Sb2N2TeSe in P-1; PBEsol+D3(BJ) (remark: doubtful: it includes the strain energy of another functional's geometry); energy of mixing from SbNTe and SbNSe in the P21/c structure: 3.112 meV/atom